{"formula": "TiN", "sg": "No. 225", "case": "V_Ti–S complex", "xc": "PBEsol on rescaled r²SCAN geometries", "remark": "not checked against measurements; the small cell strains the interstitial, raising its energy", "base-10 logarithm of the number of vacancies per host atom needed to bind half of the sulfur atoms at 100 °C": -35.6, "base-10 logarithm of the number of vacancies per host atom needed to bind half of the sulfur atoms at 400 °C": -20.1, "base-10 logarithm of the number of vacancies per host atom needed to bind half of the sulfur atoms at 800 °C": -12.9}
{"formula": "NiSi", "sg": "No. 62", "case": "V_Si–S complex", "xc": "PBEsol on rescaled r²SCAN geometries", "remark": "not checked against measurements", "base-10 logarithm of the number of vacancies per host atom needed to bind half of the sulfur atoms at 100 °C": -58.2, "base-10 logarithm of the number of vacancies per host atom needed to bind half of the sulfur atoms at 400 °C": -32.4, "base-10 logarithm of the number of vacancies per host atom needed to bind half of the sulfur atoms at 800 °C": -20.5}
{"formula": "W", "sg": "No. 229", "case": "bound vacancy–sulfur pair", "xc": "RPBE on rescaled r²SCAN geometries", "remark": "not checked against measurements", "base-10 logarithm of the number of vacancies per host atom needed to bind half of the sulfur atoms at 100 °C": -90.7, "base-10 logarithm of the number of vacancies per host atom needed to bind half of the sulfur atoms at 400 °C": -50.9, "base-10 logarithm of the number of vacancies per host atom needed to bind half of the sulfur atoms at 800 °C": -32.4}